Computed values

Q: What does r2SCAN+U give for triclinic RbCu$_2$SnF$_8$ (rubidium copper tin fluoride) (P$\bar{1}$, triclinic)?
A: The site-projected magnetic moment of Cu is 0.41 μ_B.

Task: estimate the r2SCAN+rVV10 result for monoclinic K$_3$Np$_2$PuTe$_6$ (potassium neptunium plutonium telluride) (C2/m, monoclinic).
Answer: site-projected magnetic moment of Np 3.83 μ_B and site-projected magnetic moment of Pu 5.03 μ_B

Q: What does r2SCAN+rVV10 give for monoclinic Rb$_2$NpPuS$_4$ (rubidium neptunium plutonium sulfide) (P2/m, monoclinic)?
A: The site-projected magnetic moment of Np is 3.64 μ_B and the site-projected magnetic moment of Pu is 4.78 μ_B.

Q: What does r2SCAN meta-GGA give for orthorhombic intermetallic V$_3$WFe$_2$ (Cmmm, orthorhombic)?
A: The site-projected magnetic moment of W is 0.38 μ_B.